Simulation summary

compound  space group  case  theory  result
AgAl2IS3  Cm, No. 8  -  MACE-MPA-0 (machine-learned potential)  V/N 25.4 Å³/atom
Ir-Pd-Cu-Ga compound IrPdCuGa  F-43m, No. 216  -2% isotropic strain within the (001) plane  DFT-PBEsol  density of electronic states g(E) within roughly 0.2 eV on either side of the Fermi level 0.349 states/eV per atom; average band velocity magnitude at EF 5.814 10⁵ m/s; strain energy 5.088 meV atom⁻¹; average in-plane normal stress (+ tensile, − compressive) -2.917 GPa
indium gold oxide (InAuO2)  P63/mmc, No. 194  -  SevenNet-0 (machine-learned potential)  ΔEf -1.02 eV atom⁻¹
AlB2Mn2 MAB phase  -  +3% isotropic strain within the (001) plane  MACE-MPA-0 (machine-learned potential)  strain energy 20.21 meV atom⁻¹; average in-plane normal stress (+ tensile, − compressive) 11.37 GPa